Compound, Symmetry, Theory, Calculated band-gap energy [eV]
Zr₄CuZnGa₂, R3̄m, DFT (LDA), 0.0
LaVN₂, P4/mmm, HISS, 0.0